crystal; space group; case; theory; remark; result
NbAl₃; I4/mmm, tetragonal; Ge at the Nb position (GeNb); PBEsol on r²SCAN geometries; not checked against measurements; solution energy of Ge relative to bulk Ge and bulk Nb 3.72 eV
antipolar orthorhombic (Pbca) ZrO2 with Mg on 6.25% of the cation sites and compensating vacancies on 3.12% of the O sites; -; clamped to the polar phase's (001) plane at 0% biaxial strain, in its own lowest orientation, one quasi-random Zr30Mg2O62 cell; HSE06 on r²SCAN+rVV10 geometries; "not checked against measurements; the polar phase is strongly distorted"; relative energy (polar Pca2_1 film = 0) -1.8 meV per formula unit
bare, unpassivated (10-10) GaN; -; Al atom (bonded to 3 Cl, and to 2 N and Ga of the surface) of intact adsorbed AlCl3, 1.01 nm⁻² coverage; PBEsol ΔSCF on r²SCAN+rVV10 geometries; "its lab check passed, but had no case like this; its calibration, in a metal, may not carry over; at best metastable, as a reacted form is lower"; Al 2p3/2 binding energy (referenced to the vacuum level of the adsorbate-free surface, calibrated to one measured line) 79.85 eV
α-AlF3(01-12) at its sixfold site; -; reaction Al(CF3COO)* + F* + CF3COOH(g) → Al(CF3COO)2* + HF(g) at a top Al atom (originally bonded to 6 F), 1.92 nm² cell; RPBE//r²SCAN+rVV10; "not checked against measurements; a state may be metastable"; ligand uptake energy (negative = exothermic) 0.96 eV
pristine Mo(110); -; "band of the C-H stretch of CH3 bonded to three Mo (the 3rd highest in wavenumber of 3 such; one mode per cell) at the reacting site after the step InMe3 → InMe2* + Me*, simulation cell of 1.1 nm²"; PBEsol; "not checked against measurements; the product may have lower forms"; surface-normal component of the infrared intensity per cell 1.4 km/mol
AlCl2I adsorbed on Al-terminated D023-ZrAl3(110); -; -; RPBE//rev-vdW-DF2; the same calculation in rev-vdW-DF2 missed its lab check; "ΔE_ads (negative for stable adsorption) -1.43 eV; formation energy referenced to solid Al and gas-phase HCl, HI and H₂ -4.25 eV"
HfN(100), Hf/N-terminated: cyclo[CH₂CH₂CH₂CHCH]* → cyclo[CH₂CH₂CHCHCH]* + H*; -; -; r²SCAN+rVV10//rev-vdW-DF2; not checked against measurements; reaction energy at infinite separation of the adsorbed species -0.17 eV
non-polar orthorhombic HfO₂ (space group Pbcn) doped with 6.25 cat.% La and charge-balanced by oxygen vacancies on 1.56% of oxygen sites; -; epitaxially strained to the (001) plane of the polar phase at -1% biaxial strain, in its own lowest-energy orientation, single Hf₃₀La₂O₆₃ SQS; r2SCAN; not checked against measurements; "min(apc, bpc, cpc) 5.006 Å; bpc (apc ≤ bpc ≤ cpc) 5.228 Å; longest cell edge in the pseudocubic setting 5.693 Å"
bare Ir(111) surface; -; N atom (bonded to C and W, and to Ir of the surface) of intact adsorbed W(NtBu)2(NMe2)2, 0.63 nm⁻² coverage; RPBE ΔSCF on r²SCAN+rVV10 geometries; not checked against measurements; core-level N 1s binding-energy shift (relative to N bonded to C and W in gaseous W(NtBu)2(NMe2)2, after adding the adsorbate-free surface's work function) 0.89 eV
monoclinic ZrO2; P21/c; Fe on Zr's site, charge -2, spin 2, about C1 symmetry, nucleus: O with 2 Zr at 2.00 to 2.03 Å and 1 Fe at 2.15 Å, 2.15 Å from the atom with the most spin; HSE06; -; "smallest-magnitude principal value of the ¹⁷O hyperfine tensor -6.67 MHz; ¹⁷O HFC principal value Aii (second largest in magnitude) -7.42 MHz; ¹⁷O HFC principal value Aii (greatest in magnitude) -12.8 MHz; core contribution to the ¹⁷O Fermi contact term 1.36 MHz"
(101)-oriented alpha-cristobalite SiO₂ with a silanol number of 4.9 OH/nm2 (all single silanols); -; "reaction O-Ti(OEt)3* + H → O-Ti(OEt)2* + EtOH (ligand's removal by a hydrogen atom; following O-H* + Ti(OEt)4 → O-Ti(OEt)3* + EtOH; the grafted Ti is bonded to one O of the surface), simulation cell of area 1.63 nm²"; transition-state theory on r²SCAN+rVV10; not checked against measurements; "log10 of the number of barrier crossings per second per free site from the gas at 1 Torr and 100 °C 2.4; log10 of the number of barrier crossings per second per free site from the gas at 1 Torr and 200 °C 2.9; log10 of the number of barrier crossings per second per free site from the gas at 1 Torr and 300 °C 3.2; log10 of the number of barrier crossings per second per free site from the gas at 1 Torr and 400 °C 3.4"
interstitial O near the interface of amorphous Al2O3 on amorphous SiO2; -; 5.5 Å into the amorphous SiO2 from interface 1, bonded to 2 Si at charge +1, bonded to 2 Si at charge -2; HSE06; "one site in one model; the defect moves or rebonds away from this site; not converged with the cell's size; this method missed its lab check"; "(+1/0) charge transition level above the a-Al₂O₃ VBM 0.67 eV; trap level (+1/0) below EC of a-Al₂O₃ 4.77 eV; (+1/0) charge transition level above the a-SiO₂ VBM 1.18 eV; trap level (+1/0) below EC of a-SiO₂ 6.29 eV"
2H-MoTe2 (P63/mmc) with N on 6.25% of the Te sites (1.6×10²¹ cm⁻³); -; bulk layered crystal, periodic array of neutral dopants, at the undoped r2SCAN+rVV10 lattice, no spin-orbit coupling; LAK on r²SCAN+rVV10 geometries; not checked against measurements; computed ΔEg on doping (host-like band edges) 0.486 eV
amorphous gallium zinc oxide with an atomic Ga:Zn ratio of 1:2; -; "interstitial H (charge 0; as H on metal; nearest metals Zn at 1.7 Å, Zn at 1.8 Å, Zn at 1.9 Å, Zn at 2.8 Å and Zn at 3.5 Å)"; HSE06; "not checked against measurements; a learned potential made the glass; the structure isn't a minimum in HSE06"; energy gained per defect on disproportionation into the two neighbouring charge states, positive if this form is never stable, hydride only at -1 1.97 eV
HfO2/SiO2 on Si(001); -; "O atom (bonded to 2 Si at 1.65 to 1.66 Å with an angle of 145°; 1.7 Å from the defect's centre; 0.1 Å into the Si from the Si/SiO2 interface at the channel's upper face) at a Si dangling bond (backed by two Si and one O) (charge 0; spin moment 1 μB; 0.6 Å into the Si from the Si/SiO2 interface at the channel's upper face) in a stack"; PBEsol ΔSCF on HSE06 geometries; "atoms' shifts narrowly missed their lab check; one small model of the interface; the mean of any spin-split line"; EB(O 1s, with defect) − EB(O 1s, same atom without defect) -0.12 eV
germanium (100) surface, initially bare with p(2×2) buckled dimers, with 1.6 × 10¹⁴ I atoms/cm² adsorbed; -; removal of one surface atom as GeI(g), cell area 1.28 nm²; HSE06//r²SCAN+rVV10; "not checked against measurements; an upper bound"; removal energy of the most easily removed site found, with surface species providing any ligands 3.99 eV